formula  case  theory  remark  lattice thermal conductivity at 300 K (with only the defect's mass change) [W/(m K)]
zinc-blende SiC  zinc-on-carbon substitution (ZnC), charge state +1, 3 unpaired electrons, free-carrier scattering neglected, defect concentration 1 × 10²⁰ cm⁻³  r²SCAN + T-matrix and Boltzmann transport  this method missed its lab check on dopants that give free carriers; leaves out scattering by the defect's spin or reorientation; may not be converged in the phonon mesh  253